Simulation summary

NiCuAl<sub>2</sub> in Imm2, +0.5% strain applied along the [001] axis by PBE → DOS within ~0.2 eV of E<sub>F</sub> 0.382 states/eV per atom, average Fermi velocity 6.645 10⁵ m/s
CoBi in P63/mmc by PBEsol → DOS within ~0.2 eV of E<sub>F</sub> 0.815 states/eV per atom, average Fermi velocity 4.385 10⁵ m/s
Li<sub>2</sub>AgBi in F-43m, +1% strain applied along the [001] axis by r2SCAN → DOS within ~0.2 eV of E<sub>F</sub> 0.020 states/eV per atom, total energy per atom referenced to zero strain 0.052 meV atom⁻¹, uniaxial stress (+ tensile, − compressive) 0.109 GPa
SbTaAs<sub>2</sub>Cl<sub>2</sub> in P-6m2 by vdW-DF-cx → DOS within ~0.2 eV of E<sub>F</sub> 0.514 states/eV per atom
MoTaW2 in P4/mmm, on the lattice of TiTaW2 by MS2 → DOS within ~0.2 eV of E<sub>F</sub> 0.366 states/eV per atom, average Fermi velocity 8.009 10⁵ m/s
rock-salt LaAs in Fm-3m, (001) in-plane biaxial strain of -3.6% by PBE+D3(BJ) (remark: doubtful) → DOS within ~0.2 eV of E<sub>F</sub> 0.135 states/eV per atom
TaMoCo<sub>3</sub>Ni<sub>3</sub> in Pm by PBEsol → DOS within ~0.2 eV of E<sub>F</sub> 0.735 states/eV per atom
RhCu<sub>5</sub>Al<sub>2</sub> in R-3m by PBEsol → DOS within ~0.2 eV of E<sub>F</sub> 0.310 states/eV per atom
Sn<sub>2</sub>GePb in Pmm2 by PBEsol → DOS within ~0.2 eV of E<sub>F</sub> 0.140 states/eV per atom
Nb4AsP3 in C2, +1.5% shear strain between [001] and [010] by PBE (remark: doubtful) → DOS within ~0.2 eV of E<sub>F</sub> 0.128 states/eV per atom
PbBe<sub>2</sub>Ge<sub>2</sub> in P4/nmm, +4.5% [100] uniaxial strain, lateral dimensions fixed by PW91 (remark: doubtful: the k-mesh, or the interpolation on it, may be too coarse) → DOS within ~0.2 eV of E<sub>F</sub> 0.214 states/eV per atom
cubic perovskite CaMoO3 in Pm-3m by PBE → DOS within ~0.2 eV of E<sub>F</sub> 0.369 states/eV per atom
GeBiInTe<sub>4</sub> in I-4m2 by r2SCAN (remark: doubtful) → DOS within ~0.2 eV of E<sub>F</sub> 0.233 states/eV per atom
FePSe<sub>3</sub> in R-3, (0001) in-plane biaxial strain of -1.2% by vdW-DF-cx (remark: doubtful) → DOS within ~0.2 eV of E<sub>F</sub> 0.584 states/eV per atom
NiCu in P-6m2 by LDA (remark: doubtful) → DOS within ~0.2 eV of E<sub>F</sub> 1.181 states/eV per atom
In<sub>2</sub>SbCl in R-3m by PW91 → DOS within ~0.2 eV of E<sub>F</sub> 0.476 states/eV per atom
Pb<sub>4</sub>C<sub>3</sub>Ge in Amm2 by LDA → DOS within ~0.2 eV of E<sub>F</sub> 0.204 states/eV per atom
Sc<sub>2</sub>V<sub>2</sub>PtCu in P4/mmm by PBEsol → DOS within ~0.2 eV of E<sub>F</sub> 0.928 states/eV per atom
NiGa<sub>4</sub> in I4/mmm by PBE → DOS within ~0.2 eV of E<sub>F</sub> 0.439 states/eV per atom
Pb<sub>2</sub>HgSe<sub>3</sub> in Immm by LDA (remark: doubtful) → DOS within ~0.2 eV of E<sub>F</sub> 0.159 states/eV per atom
ZrGeSi in Fdd2, at a pressure of 1.5 GPa by PBE → DOS within ~0.2 eV of E<sub>F</sub> 0.327 states/eV per atom
MnFe3 in Pmm2, +1.6% biaxial strain in the (010) plane, other dimensions held by PW91 → DOS within ~0.2 eV of E<sub>F</sub> 1.144 states/eV per atom, average Fermi velocity 2.974 10⁵ m/s, total energy per atom referenced to zero strain 9.608 meV atom⁻¹, direction-averaged in-plane stress σ<sub>ip</sub> (positive for tension) 9.578 GPa
NbS2, sheet, +3% uniaxial strain in its plane, at right angles to a shortest lattice vector by PBE → DOS within ~0.2 eV of E<sub>F</sub> 0.902 states/eV per atom, total energy per atom referenced to zero strain 7.094 meV atom⁻¹, 2D uniaxial stress σ (positive in tension) 2.564 N/m
Mn<sub>2</sub>NiCu in R3m, shear strain of +1.2% between the [0001] and [11-20] directions by PBEsol → DOS within ~0.2 eV of E<sub>F</sub> 1.231 states/eV per atom, average Fermi velocity 2.431 10⁵ m/s, total energy per atom referenced to zero strain 0.393 meV atom⁻¹, shear stress σ<sub>s</sub> 0.992 GPa
ZrTiGeSi<sub>3</sub> in C2 by PBEsol → DOS within ~0.2 eV of E<sub>F</sub> 0.342 states/eV per atom
WTi<sub>2</sub> in I4/mmm by PBE → DOS within ~0.2 eV of E<sub>F</sub> 1.757 states/eV per atom, average Fermi velocity 2.631 10⁵ m/s
2H-NbSe<sub>2</sub>, +1% biaxial strain in (0001), no Poisson relaxation by r2SCAN+D3(BJ) → DOS within ~0.2 eV of E<sub>F</sub> 0.909 states/eV per atom, total energy per atom referenced to zero strain 2.582 meV atom⁻¹, direction-averaged in-plane stress σ<sub>ip</sub> (positive for tension) 2.004 GPa
ZnAl in Cmmm by LDA → DOS within ~0.2 eV of E<sub>F</sub> 0.355 states/eV per atom, average Fermi velocity 13.49 10⁵ m/s
Mg<sub>2</sub>Cu<sub>3</sub>Au in R-3m by PBE → DOS within ~0.2 eV of E<sub>F</sub> 0.432 states/eV per atom
FeCo2Ni in Pmm2 by PBEsol → DOS within ~0.2 eV of E<sub>F</sub> 0.880 states/eV per atom, average Fermi velocity 3.002 10⁵ m/s, spin polarization near the Fermi level -63.36 %, largest single-site spin moment (m<sub>max</sub>) 2.617 Bohr magnetons
SnCd<sub>3</sub>Se<sub>3</sub>Te in Pm, keeping the SnGe<sub>3</sub>Se<sub>3</sub>Te lattice by LDA → DOS within ~0.2 eV of E<sub>F</sub> 0.189 states/eV per atom
Ta<sub>6</sub>AuCu in Pm-3 by PBEsol → DOS within ~0.2 eV of E<sub>F</sub> 1.393 states/eV per atom